Computed values

When ScCuCsS₃ [Cmcm] is calculated with HSE06, the calculated minimum direct band gap is 0.66 eV.
When the (30-1) surface of Fe5B2 [C2/c] is calculated with r2SCAN+rVV10, the specific surface energy is 3.0 J m-2.
We ran r2SCAN's bands with HSE06's correction to the gap (with spin-orbit coupling) on Tl₂P₂S₆ [Immm] (temperature: 600, carriers: holes, doping: 19) and found that its calculated band-gap energy (incl. SOC) is 2.63 eV.
When CdGeP2 (I-42d) is measured, the band gap is 1.72 eV (chalcopyrite, 300 K, direct, undoped). We ran HSE06 on chalcopyrite CdGeP2 [I-42d] and found that its calculated electronic band gap is 1.7 eV.